Calculated properties

Calculations on VAu (space group P21/m) with HISS yield a calculated electronic band gap of 0.0 eV.

Calculations on GaFe5 (space group No. 65) with HSE06 yield a calculated electronic band gap of 0.0 eV.